4H-silicon carbide (P63mc), defect pair of silicon-site phosphorus and silicon-site titanium, 4H polytype, charge 0, spin 1/2, on the quasi-cubic site of Si and the quasi-cubic site of Si, about C1 symmetry, nucleus: Si with 4 C at 1.85 to 1.91 Å, 3.17 Å from the atom with the most spin by DD-PBE0 on HSE06 geometries → net spin within the atom's Voronoi cell 0.013 electrons
ferroelectric orthorhombic hafnia, hafnium-site tantalum, charge -1, spin 1, about C1 symmetry, nucleus: Hf with 7 O at 2.05 to 2.23 Å, 3.42 Å from the atom with the most spin, mean of 2 alike by PBEsol on HSE06 geometries (remark: the electron may be partly the host's own) → net spin within the atom's Voronoi cell 0.022 electrons